DFT results

DFT (r2SCAN) predicts that delafossite copper(I) gallium oxide has a combined compliance S11 + S12 (0 K) of 3.30 1/TPa, an elastic compliance S13 at 0 K of -0.67 1/TPa and an elastic compliance S33 at 0 K of 2.27 1/TPa.
r2SCAN+rVV10 gives Cd3Te2S in P3m1 a combined compliance S11 + S12 (0 K) of 13.1 1/TPa, an elastic compliance S13 at 0 K of -5.64 1/TPa and an elastic compliance S33 at 0 K of 18.0 1/TPa.
r2SCAN+rVV10 predicts that MoSeS in P-3m1 has a combined compliance S11 + S12 (0 K) of 4.06 1/TPa, an elastic compliance S13 at 0 K of -1.50 1/TPa and an elastic compliance S33 at 0 K of 27.9 1/TPa.
r2SCAN+rVV10 predicts that chalcopyrite zinc tin diarsenide has a combined compliance S11 + S12 (0 K) of 10.5 1/TPa, an elastic compliance S13 at 0 K of -5.24 1/TPa and an elastic compliance S33 at 0 K of 15.6 1/TPa.
DFT (r2SCAN) predicts that CoRu7 in P-6m2 has a combined compliance S11 + S12 (0 K) of 1.60 1/TPa, an elastic compliance S13 at 0 K of -0.46 1/TPa and an elastic compliance S33 at 0 K of 1.90 1/TPa.
DFT (r2SCAN) gives Ti6C2N in P42/mnm a combined compliance S11 + S12 (0 K) of 2.38 1/TPa, an elastic compliance S13 at 0 K of -0.61 1/TPa and an elastic compliance S33 at 0 K of 2.78 1/TPa.
DFT (r2SCAN) predicts that corundum-type gallium sesquioxide has a combined compliance S11 + S12 (0 K) of 2.05 1/TPa, an elastic compliance S13 at 0 K of -0.73 1/TPa and an elastic compliance S33 at 0 K of 3.23 1/TPa.
DFT (r2SCAN) gives TaFeB in P-62m a combined compliance S11 + S12 (0 K) of 2.20 1/TPa, an elastic compliance S13 at 0 K of -0.84 1/TPa and an elastic compliance S33 at 0 K of 2.84 1/TPa.